Simulation summary

| Formula | Space group | Case | Method | Remark | Result |
|---|---|---|---|---|---|
| La8Sb2Te4SeS | C2/m | - | r2SCAN | - | energy of formation -1.9 eV per atom |
| CrIr5 | Cmmm | spins 120° spiral | WC | doubtful: it includes the strain energy of another functional's geometry | energy relative to the parallel start 63.47 meV per Cr atom |